Relaxed structures from a DFT study of these cases, among others:
- a parallel bilayer of MgCl2 on PtS2 in AbC AbC stacking; sites lettered from the bottom, anions in capitals, strained to a common lattice
- a parallel bilayer of MgCl2 on PtS2 in AbC BcA stacking; sites lettered from the bottom, anions in capitals, strained to a common lattice
- a parallel bilayer of MgCl2 on PtS2 midway between AbC AbC and AbC BcA stacking; sites lettered from the bottom, anions in capitals, strained to a common lattice
- a parallel bilayer of MgCl2 on PtS2 in AbC CaB stacking; sites lettered from the bottom, anions in capitals, strained to a common lattice
- a parallel bilayer of MgCl2 on PtS2 sliding from AbC AbC to AbC BcA stacking; sites lettered from the bottom, anions in capitals, strained to a common lattice
- a parallel bilayer of MgCl2 on PtS2 with its upper layer shifted 1/6 of the cell's long diagonal from AbC CaB stacking; sites lettered from the bottom, anions in capitals, strained to a common lattice
- a parallel bilayer of MgCl2 on PtS2 with its upper layer shifted 5/12 of the cell's long diagonal from AbC CaB stacking; sites lettered from the bottom, anions in capitals, strained to a common lattice
- a parallel bilayer of MgCl2 on PtS2 with its upper layer shifted 7/12 of the cell's long diagonal from AbC CaB stacking; sites lettered from the bottom, anions in capitals, strained to a common lattice

They can include metastable forms, forms that only their symmetry keeps from distorting, and reference structures, such as a clean host or a free molecule. Many lattices were held, and may come from another functional.

A free-standing sheet (2 Cl, 1 Mg, 1 Pt and 2 S atoms), relaxed in r2SCAN+rVV10:
6
Lattice="3.0777 -1.7769 0 3.0777 1.7769 0 0 0 23" pbc="T T F"
S 0 0 7.014
Pt 2.052 0 8.246
S 4.104 0 9.48
Cl 4.104 0 13.206
Mg 0 0 14.596
Cl 2.052 0 15.986

A free-standing sheet (2 Cl, 1 Mg, 1 Pt and 2 S atoms), relaxed in r2SCAN+rVV10 with the layers' lateral shift held:
6
Lattice="3.0777 -1.7769 0 3.0777 1.7769 0 0 0 23" pbc="T T F"
S 0.001 0 7.136
Pt 2.053 0 8.369
S 4.101 0 9.602
Cl 5.136 0 13.083
Mg 1.024 0 14.473
Cl 3.073 0 15.864

A free-standing sheet (2 Cl, 1 Mg, 1 Pt and 2 S atoms), relaxed in r2SCAN+rVV10:
6
Lattice="3.0777 -1.7769 0 3.0777 1.7769 0 0 0 23" pbc="T T F"
S 0 0 7.325
Pt 2.052 0 8.559
S 4.104 0 9.789
Cl 0 0 12.895
Mg 2.052 0 14.284
Cl 4.104 0 15.674

A free-standing sheet (2 Cl, 1 Mg, 1 Pt and 2 S atoms), relaxed in r2SCAN+rVV10 with the layers' lateral shift held:
6
Lattice="3.0777 -1.7769 0 3.0777 1.7769 0 0 0 23" pbc="T T F"
S -0.001 0 7.289
Pt 2.051 0 8.523
S 4.105 0 9.753
Cl 0.509 0 12.931
Mg 2.566 0 14.32
Cl 4.619 0 15.711

A free-standing sheet (2 Cl, 1 Mg, 1 Pt and 2 S atoms), relaxed in r2SCAN+rVV10 with the layers' lateral shift held:
6
Lattice="3.0777 -1.7769 0 3.0777 1.7769 0 0 0 23" pbc="T T F"
S 0 0 7.263
Pt 2.051 0 8.497
S 4.104 0 9.728
Cl 1.025 0 12.957
Mg 3.078 0 14.346
Cl 5.13 0 15.736

A free-standing sheet (2 Cl, 1 Mg, 1 Pt and 2 S atoms), relaxed in r2SCAN+rVV10 with the layers' lateral shift held:
6
Lattice="3.0777 -1.7769 0 3.0777 1.7769 0 0 0 23" pbc="T T F"
S 0.001 0 7.282
Pt 2.052 0 8.516
S 4.103 0 9.747
Cl 1.541 0 12.938
Mg 3.59 0 14.327
Cl 5.641 0 15.717

A free-standing sheet (2 Cl, 1 Mg, 1 Pt and 2 S atoms), relaxed in r2SCAN+rVV10:
6
Lattice="3.0777 -1.7769 0 3.0777 1.7769 0 0 0 23" pbc="T T F"
S 0 0 7.309
Pt 2.052 0 8.542
S 4.104 0 9.773
Cl 2.052 0 12.912
Mg 4.104 0 14.301
Cl 0 0 15.691

A free-standing sheet (2 Cl, 1 Mg, 1 Pt and 2 S atoms), relaxed in r2SCAN+rVV10 with the layers' lateral shift held:
6
Lattice="3.0777 -1.7769 0 3.0777 1.7769 0 0 0 23" pbc="T T F"
S 6.154 0 7.137
Pt 2.051 0 8.37
S 4.106 0 9.602
Cl 3.072 0 13.083
Mg 5.131 0 14.473
Cl 1.03 0 15.863

A free-standing sheet (2 Cl and 1 Mg atoms), relaxed in rev-vdW-DF2:
3
Lattice="3.095 -1.7869 0 3.095 1.7869 0 0 0 17" pbc="T T F"
Cl 0 0 7.103
Mg 2.063 0 8.5
Cl 4.127 0 9.897

A free-standing sheet (2 Cl, 1 Mg, 1 Pt and 2 S atoms), relaxed in rev-vdW-DF2:
6
Lattice="3.095 -1.7869 0 3.095 1.7869 0 0 0 23" pbc="T T F"
S 0 0 7.043
Pt 2.063 0 8.277
S 4.127 0 9.511
Cl 4.127 0 13.162
Mg 0 0 14.56
Cl 2.063 0 15.957

A free-standing sheet (2 Cl, 1 Mg, 1 Pt and 2 S atoms), relaxed in rev-vdW-DF2 with the layers' lateral shift held:
6
Lattice="3.095 -1.7869 0 3.095 1.7869 0 0 0 23" pbc="T T F"
S 0.001 0 7.159
Pt 2.065 0 8.394
S 4.124 0 9.627
Cl 5.166 0 13.046
Mg 1.03 0 14.443
Cl 3.09 0 15.841

A free-standing sheet (2 Cl, 1 Mg, 1 Pt and 2 S atoms), relaxed in rev-vdW-DF2:
6
Lattice="3.095 -1.7869 0 3.095 1.7869 0 0 0 23" pbc="T T F"
S 0 0 7.35
Pt 2.063 0 8.585
S 4.127 0 9.816
Cl 0 0 12.856
Mg 2.063 0 14.253
Cl 4.127 0 15.65

A free-standing sheet (2 Cl, 1 Mg, 1 Pt and 2 S atoms), relaxed in rev-vdW-DF2 with the layers' lateral shift held:
6
Lattice="3.095 -1.7869 0 3.095 1.7869 0 0 0 23" pbc="T T F"
S 6.189 0 7.312
Pt 2.062 0 8.547
S 4.128 0 9.778
Cl 0.512 0 12.894
Mg 2.58 0 14.291
Cl 4.645 0 15.688

A free-standing sheet (2 Cl, 1 Mg, 1 Pt and 2 S atoms), relaxed in rev-vdW-DF2 with the layers' lateral shift held:
6
Lattice="3.095 -1.7869 0 3.095 1.7869 0 0 0 23" pbc="T T F"
S 0 0 7.28
Pt 2.063 0 8.515
S 4.127 0 9.747
Cl 1.03 0 12.926
Mg 3.095 0 14.323
Cl 5.159 0 15.72

A free-standing sheet (2 Cl, 1 Mg, 1 Pt and 2 S atoms), relaxed in rev-vdW-DF2 with the layers' lateral shift held:
6
Lattice="3.095 -1.7869 0 3.095 1.7869 0 0 0 23" pbc="T T F"
S 0.001 0 7.296
Pt 2.063 0 8.531
S 4.126 0 9.763
Cl 1.549 0 12.91
Mg 3.61 0 14.306
Cl 5.673 0 15.704

A free-standing sheet (2 Cl, 1 Mg, 1 Pt and 2 S atoms), relaxed in rev-vdW-DF2:
6
Lattice="3.095 -1.7869 0 3.095 1.7869 0 0 0 23" pbc="T T F"
S 0 0 7.322
Pt 2.063 0 8.556
S 4.127 0 9.789
Cl 2.063 0 12.884
Mg 4.127 0 14.281
Cl 0 0 15.678

A free-standing sheet (2 Cl, 1 Mg, 1 Pt and 2 S atoms), relaxed in rev-vdW-DF2 with the layers' lateral shift held:
6
Lattice="3.095 -1.7869 0 3.095 1.7869 0 0 0 23" pbc="T T F"
S 6.189 0 7.157
Pt 2.063 0 8.391
S 4.129 0 9.625
Cl 3.088 0 13.048
Mg 5.16 0 14.446
Cl 1.036 0 15.843

A free-standing sheet (1 Pt and 2 S atoms), relaxed in optB86b-vdW:
3
Lattice="3.0918 -1.785 0 3.0918 1.785 0 0 0 17" pbc="T T F"
S 0 0 7.265
Pt 2.061 0 8.5
S 4.122 0 9.735

A free-standing sheet (2 Cl and 1 Mg atoms), relaxed in optB86b-vdW:
3
Lattice="3.0918 -1.785 0 3.0918 1.785 0 0 0 17" pbc="T T F"
Cl 0 0 7.101
Mg 2.061 0 8.5
Cl 4.122 0 9.899

A free-standing sheet (2 Cl, 1 Mg, 1 Pt and 2 S atoms), relaxed in optB86b-vdW:
6
Lattice="3.0918 -1.785 0 3.0918 1.785 0 0 0 23" pbc="T T F"
S 0 0 7.045
Pt 2.061 0 8.28
S 4.122 0 9.515
Cl 4.122 0 13.157
Mg 0 0 14.557
Cl 2.061 0 15.956

A free-standing sheet (2 Cl, 1 Mg, 1 Pt and 2 S atoms), relaxed in optB86b-vdW with the layers' lateral shift held:
6
Lattice="3.0918 -1.785 0 3.0918 1.785 0 0 0 23" pbc="T T F"
S 0.001 0 7.16
Pt 2.062 0 8.396
S 4.12 0 9.63
Cl 5.161 0 13.042
Mg 1.028 0 14.442
Cl 3.086 0 15.84

A free-standing sheet (2 Cl, 1 Mg, 1 Pt and 2 S atoms), relaxed in optB86b-vdW:
6
Lattice="3.0918 -1.785 0 3.0918 1.785 0 0 0 23" pbc="T T F"
S 0 0 7.345
Pt 2.061 0 8.582
S 4.122 0 9.813
Cl 0 0 12.859
Mg 2.061 0 14.256
Cl 4.122 0 15.655

A free-standing sheet (2 Cl, 1 Mg, 1 Pt and 2 S atoms), relaxed in optB86b-vdW with the layers' lateral shift held:
6
Lattice="3.0918 -1.785 0 3.0918 1.785 0 0 0 23" pbc="T T F"
S 6.183 0 7.308
Pt 2.06 0 8.544
S 4.124 0 9.777
Cl 0.511 0 12.895
Mg 2.578 0 14.293
Cl 4.641 0 15.692

A free-standing sheet (2 Cl, 1 Mg, 1 Pt and 2 S atoms), relaxed in optB86b-vdW with the layers' lateral shift held:
6
Lattice="3.0918 -1.785 0 3.0918 1.785 0 0 0 23" pbc="T T F"
S 0 0 7.278
Pt 2.06 0 8.514
S 4.123 0 9.747
Cl 1.029 0 12.925
Mg 3.092 0 14.324
Cl 5.154 0 15.722

A free-standing sheet (2 Cl, 1 Mg, 1 Pt and 2 S atoms), relaxed in optB86b-vdW with the layers' lateral shift held:
6
Lattice="3.0918 -1.785 0 3.0918 1.785 0 0 0 23" pbc="T T F"
S 0.001 0 7.293
Pt 2.061 0 8.529
S 4.122 0 9.763
Cl 1.548 0 12.909
Mg 3.607 0 14.308
Cl 5.667 0 15.706

A free-standing sheet (2 Cl, 1 Mg, 1 Pt and 2 S atoms), relaxed in optB86b-vdW:
6
Lattice="3.0918 -1.785 0 3.0918 1.785 0 0 0 23" pbc="T T F"
S 0 0 7.319
Pt 2.061 0 8.555
S 4.122 0 9.789
Cl 2.061 0 12.884
Mg 4.122 0 14.282
Cl 0 0 15.681

A free-standing sheet (2 Cl, 1 Mg, 1 Pt and 2 S atoms), relaxed in optB86b-vdW with the layers' lateral shift held:
6
Lattice="3.0918 -1.785 0 3.0918 1.785 0 0 0 23" pbc="T T F"
S 6.182 0 7.158
Pt 2.06 0 8.393
S 4.125 0 9.628
Cl 3.085 0 13.045
Mg 5.155 0 14.444
Cl 1.036 0 15.843

A free-standing sheet (1 Pt and 2 S atoms), relaxed in LDA:
3
Lattice="3.0587 -1.7659 0 3.0587 1.7659 0 0 0 17" pbc="T T F"
S 0 0 7.292
Pt 2.039 0 8.5
S 4.078 0 9.708

A free-standing sheet (2 Cl and 1 Mg atoms), relaxed in LDA:
3
Lattice="3.0587 -1.7659 0 3.0587 1.7659 0 0 0 17" pbc="T T F"
Cl 0 0 7.124
Mg 2.039 0 8.5
Cl 4.078 0 9.876

A free-standing sheet (2 Cl, 1 Mg, 1 Pt and 2 S atoms), relaxed in LDA:
6
Lattice="3.0587 -1.7659 0 3.0587 1.7659 0 0 0 23" pbc="T T F"
S 0 0 7.108
Pt 2.039 0 8.316
S 4.078 0 9.524
Cl 4.078 0 13.138
Mg 0 0 14.516
Cl 2.039 0 15.892

A free-standing sheet (2 Cl, 1 Mg, 1 Pt and 2 S atoms), relaxed in LDA with the layers' lateral shift held:
6
Lattice="3.0587 -1.7659 0 3.0587 1.7659 0 0 0 23" pbc="T T F"
S 0.001 0 7.231
Pt 2.04 0 8.439
S 4.077 0 9.647
Cl 5.102 0 13.015
Mg 1.018 0 14.393
Cl 3.055 0 15.769

A free-standing sheet (2 Cl, 1 Mg, 1 Pt and 2 S atoms), relaxed in LDA:
6
Lattice="3.0587 -1.7659 0 3.0587 1.7659 0 0 0 23" pbc="T T F"
S 0 0 7.458
Pt 2.039 0 8.668
S 4.078 0 9.872
Cl 0 0 12.789
Mg 2.039 0 14.166
Cl 4.078 0 15.542

A free-standing sheet (2 Cl, 1 Mg, 1 Pt and 2 S atoms), relaxed in LDA with the layers' lateral shift held:
6
Lattice="3.0587 -1.7659 0 3.0587 1.7659 0 0 0 23" pbc="T T F"
S 0 0 7.411
Pt 2.038 0 8.62
S 4.08 0 9.826
Cl 0.506 0 12.836
Mg 2.55 0 14.212
Cl 4.591 0 15.589

A free-standing sheet (2 Cl, 1 Mg, 1 Pt and 2 S atoms), relaxed in LDA with the layers' lateral shift held:
6
Lattice="3.0587 -1.7659 0 3.0587 1.7659 0 0 0 23" pbc="T T F"
S 0 0 7.374
Pt 2.038 0 8.582
S 4.079 0 9.789
Cl 1.019 0 12.873
Mg 3.059 0 14.25
Cl 5.098 0 15.626

A free-standing sheet (2 Cl, 1 Mg, 1 Pt and 2 S atoms), relaxed in LDA with the layers' lateral shift held:
6
Lattice="3.0587 -1.7659 0 3.0587 1.7659 0 0 0 23" pbc="T T F"
S 0.001 0 7.395
Pt 2.039 0 8.603
S 4.078 0 9.81
Cl 1.531 0 12.852
Mg 3.568 0 14.229
Cl 5.606 0 15.605

A free-standing sheet (2 Cl, 1 Mg, 1 Pt and 2 S atoms), relaxed in LDA:
6
Lattice="3.0587 -1.7659 0 3.0587 1.7659 0 0 0 23" pbc="T T F"
S 0 0 7.426
Pt 2.039 0 8.634
S 4.078 0 9.841
Cl 2.039 0 12.821
Mg 4.078 0 14.198
Cl 0 0 15.574

A free-standing sheet (2 Cl, 1 Mg, 1 Pt and 2 S atoms), relaxed in LDA with the layers' lateral shift held:
6
Lattice="3.0587 -1.7659 0 3.0587 1.7659 0 0 0 23" pbc="T T F"
S 6.117 0 7.232
Pt 2.039 0 8.439
S 4.08 0 9.647
Cl 3.055 0 13.015
Mg 5.099 0 14.392
Cl 1.022 0 15.769

A free-standing sheet (2 Cl, 1 Mg, 1 Pt and 2 S atoms), relaxed in r2SCAN+rVV10 with the layers' lateral shift held:
6
Lattice="3.0777 -1.7769 0 3.0777 1.7769 0 0 0 23" pbc="T T F"
S 3.078 1.775 7.212
Pt 2.051 -0.001 8.445
S 4.104 0.003 9.677
Cl 1.025 0.438 13.009
Mg 3.078 0.446 14.398
Cl 5.13 0.449 15.789
